DFT results

compound	symmetry	theory	shear modulus [GPa]	Young's modulus [GPa]	Poisson ratio	density [g/cm³]	hydrostatic bulk modulus [GPa]	universal anisotropy index	experiment
Ba2CaB2S6	C2/m, monoclinic	r2SCAN meta-GGA	18.4	48.2	0.31	3.30	40.4	2.9	-
Ca4Pd2Ag3	P-3m1, trigonal	r2SCAN meta-GGA	18.5	49.3	0.33	5.63	46.6	0.20	-
SrB2O4	P2_1/c, monoclinic	r2SCAN meta-GGA	73.5	182	0.24	4.08	112	0.77	-
YCuAl	P-62m, hexagonal	r2SCAN meta-GGA	46.9	120	0.27	5.22	87.8	0.52	-
FeRh6Al	C2/m	r2SCAN meta-GGA	111	290	0.30	10.7	242	0.71	-
La4Bi2TeSe	P2/m, monoclinic	r²SCAN+rVV10	32.1	81.7	0.27	7.28	59.3	2.2	-
Cr2B	I4/mcm	r2SCAN meta-GGA	205	505	0.23	6.88	314	0.09	density 6.53 g/cm³ (tetragonal)
Rh7Al	Fm-3m, cubic	r2SCAN meta-GGA	141	359	0.27	11.4	264	0.46	-
SrNiRh	Imma, orthorhombic	r2SCAN meta-GGA	41.7	109	0.31	7.76	97.5	0.11	-
La6YS8	Fm-3m, cubic	r²SCAN+rVV10	40.7	104	0.27	4.93	75.7	1.5	-
TiV2Al3	Cmmm, orthorhombic	r2SCAN meta-GGA	68.4	172	0.25	4.20	116	3.5	-
ScAu2Zn2Ga2	R-3m, rhombohedral	r2SCAN meta-GGA	30.8	84.1	0.37	9.71	103	1.9	-
Rb2ZnTiS4	Fddd, orthorhombic	r²SCAN+rVV10	10.4	26.9	0.29	3.09	19.8	2.1	-
BaMn2V2O8	I4_1/acd, tetragonal	r²SCAN+U	40.3	105	0.30	4.60	84.9	0.10	-
Ru3Be17	Im-3, cubic	r2SCAN meta-GGA	126	299	0.19	4.21	158	0.00	density 4.158 g/cm³ (X-ray density)
Zn2NiV3O8	C2, monoclinic	r²SCAN+U	59.9	162	0.35	5.33	185	0.57	-
SrCu(TeO3)2	C2/c, monoclinic	r2SCAN meta-GGA	22.5	58.5	0.30	5.04	45.5	1.5	-
Y5In2Te2	Cmce, orthorhombic	r²SCAN+rVV10	32.4	83.3	0.28	6.08	63.9	0.40	-
Y4Se3	R-3m, rhombohedral	r²SCAN+rVV10	35.8	92.2	0.29	5.51	72.8	0.18	-
PdRhO2	R-3m	r2SCAN meta-GGA	59.3	162	0.36	8.33	187	0.87	-
Na2Sn2Ge2O7	P-3, trigonal	r2SCAN meta-GGA	28.9	73.1	0.27	4.62	50.8	0.98	-
MnRu3Al4	I4/mmm, tetragonal	r2SCAN meta-GGA	120	296	0.23	7.19	185	0.19	-
ScMoGe	Pnma, orthorhombic	r2SCAN meta-GGA	85.0	213	0.25	6.77	141	0.53	-
Y2Ir2ZnAl	Ibam, orthorhombic	r2SCAN meta-GGA	36.3	98.8	0.36	9.38	119	0.36	-